{"compound": "SrBa2PbTeSe3", "space_group": "Pm, No. 6", "method": "r2SCAN+rVV10", "remark": "doubtful", "hole mass (harmonic mean over directions) [m_e]": 0.775}
{"compound": "Rb2NbSeBrCl4", "space_group": "I4mm, No. 107", "method": "PET-MAD-S 1.6 (machine-learned potential)", "shear modulus (Hill average) [GPa]": 6.89, "Young's modulus (Hill average) [GPa]": 17.87, "elastic constant C11 [GPa]": 27.18, "elastic constant C12 [GPa]": 6.53, "elastic constant C13 [GPa]": 11.41, "elastic constant C33 [GPa]": 19.31}
{"compound": "In5Ga2P5As2", "space_group": "R3m, No. 160", "system": "1 GPa", "method": "DD-RSH-CAM", "computed band gap [eV]": 1.0}
{"compound": "VIn3O4Cl4", "space_group": "Fmm2, No. 42", "method": "LDA+U", "largest spin moment on one atom [μB]": 1.932}
{"compound": "HfTi2CuAu2Al3", "space_group": "Amm2, No. 38", "method": "PBEsol", "lowest optical phonon at the zone centre (negative if imaginary) [cm⁻¹]": 81.57}
{"compound": "Sr2LaRu3O9", "space_group": "P-3m1", "method": "r2SCAN+rVV10", "density of states within about 0.4 eV of the Fermi level [states/eV per atom]": 0.361, "spin polarisation near the Fermi level [%]": -72.30, "largest spin moment on one atom [μB]": 1.094}
{"compound": "MgLa2Y", "space_group": "P4mm, No. 99", "method": "r2SCAN", "density of states within about 0.2 eV of the Fermi level [states/eV per atom]": 1.269, "mean Fermi velocity [10⁵ m/s]": 2.757, "Drude plasma energy (mean over directions) [eV]": 3.329, "Drude plasma energy (in the basal plane) [eV]": 3.398, "Drude plasma energy (along c) [eV]": 3.185, "resistivity times mean free path, ρλ (mean over directions) [10⁻¹⁶ Ω m²]": 15.46}
{"compound": "Ti4NbCo", "space_group": "P4/mmm, No. 123", "system": "+4.5% shear, axes [001] and [100]", "method": "PBEsol", "remark": "without LO-TO splitting", "top optical phonon [cm⁻¹]": 302}